Computed values

DFT-PBE gives β-Li2TiO3 (C2/c) (biaxial ε_∥ = +2%, (100) plane) (remark: doubtful) an electron effective mass of 1.82 m_e.
PBE+rVV10L predicts that ZrPtS4 (P2/m) (biaxial ε_∥ = -2%, (100) plane) (remark: doubtful) has an electron effective mass of 0.41 m_e.
DFT-PBE gives cubic K2TeCl6 (Fm-3m) (P = 1 GPa) an electron effective mass of 0.55 m_e.
DFT (r2SCAN) predicts that a two-dimensional crystal of SnS2 (under an in-plane biaxial strain of +4.5%) has an electron effective mass of 0.42 m_e.
DFT-PBE gives GaFe3O6 (R3) (remark: doubtful) an electron effective mass of 2.98 m_e.
PBE+D4 predicts that KLi6BiO6 (R-3m) (+0.5% [1-100] uniaxial strain) has an electron effective mass of 0.49 m_e.
DFT-PBEsol predicts that Ge2SiN4 (Cc) (+3.6% shear strain between [100] and [010]) has an electron effective mass of 0.29 m_e.
TPSS gives MnBi2S4 (R-3m) an electron effective mass of 0.25 m_e.
mBJ gives Zn4Se3Te (P3m1) an electron effective mass of 0.19 m_e.
BLYP gives Sn3HfO8 (Pmmm) an electron effective mass of 0.25 m_e.
DFT-PBE gives Mg2CdZnO4 (I4/mmm) an electron effective mass of 0.22 m_e.
DFT-PBEsol predicts that Sr2BN2I (R-3m) has an electron effective mass of 0.37 m_e.